Calculated properties

Formula & Symmetry & Functional & Result \\
\hline
ZrSnS2Se2 & Pm, no. 6 & PBE+D3(BJ) & lattice constant a 5.905 Å; lattice constant b 3.697 Å; lattice constant c 6.559 Å \\
rock-salt cobalt monohydride & - & r2SCAN & calculated band gap 0.0 eV \\